Pd3Bi2AlCl2 [I-4m2], at 1 GPa by PBE+D3(BJ) → relative change in volume ΔV/V0 -2.207 %
RbGeBr2I [P4/mmm, no. 123], at 8 GPa by PBE → relative change in volume ΔV/V0 -20.57 %
Ni3CuIn2 [P-6m2], at 12 GPa by PBEsol → relative change in volume ΔV/V0 -6.600 %
Ge5Si3 [P3m1, no. 156], at 6 GPa by PBE → relative change in volume ΔV/V0 -6.887 %
RuCo2Ni2Si10 [I4mm, no. 107], at 4 GPa by PBEsol → relative change in volume ΔV/V0 -2.085 %
Pb2HfZrO6 [P4/mmm], at 4 GPa by PBE → relative change in volume ΔV/V0 -2.330 %
scheelite SrWO4, at 6 GPa by PBE → relative change in volume ΔV/V0 -7.610 %
RuFe2Pd [P4/mmm, no. 123], at 6 GPa by PBEsol (remark: doubtful) → relative change in volume ΔV/V0 -2.915 %
Hf3Nb3C4 [P3m1], at 2.5 GPa by r2SCAN → relative change in volume ΔV/V0 -1.367 %
Ba2AuInCl8 [P4mm], at 2 GPa by PBE+D3(BJ) → relative change in volume ΔV/V0 -11.33 %
NiCu2Zn [P4/mmm, no. 123], at 6 GPa by PBEsol → relative change in volume ΔV/V0 -3.240 %
PbHgS2 [R-3m, no. 166], at 6 GPa by LDA → relative change in volume ΔV/V0 -6.552 %
SnReS4 [P3m1, no. 156], at 1.5 GPa by rev-vdW-DF2 → relative change in volume ΔV/V0 -3.682 %
MgLu2O4 [I4/mmm, no. 139], at 1.5 GPa by LDA → relative change in volume ΔV/V0 -0.795 %
MgZnO2 [P3m1, no. 156], at 4 GPa by PBEsol → relative change in volume ΔV/V0 -2.814 %
Pb2HgSe3 [P-3m1, no. 164], at 3 GPa by PBE → relative change in volume ΔV/V0 -5.179 %